## CuSc2SbO6 (R3, rhombohedral), recoil-free γ-ray resonance absorption by antimony-121
r2SCAN results
isomer shift against InSb (Sb): 7.53 mm/s
quadrupole coupling (Sb): -1.09 mm/s
field gradient Vzz (Sb): 2.48 ×10²¹ V/m²
field gradient's asymmetry (Sb): 0.00